DFT results

Calculations on a (010)-oriented Ge₅STe₄ surface in Cm, No. 8 (4.1 Å film) with DFT-PBEsol yield an ionization energy of 4.41 eV.

With DFT-r2SCAN, we obtain for a (110)-oriented SnSeS surface in Imma, No. 74 (5.3 Å film) an ionization energy of 5.94 eV.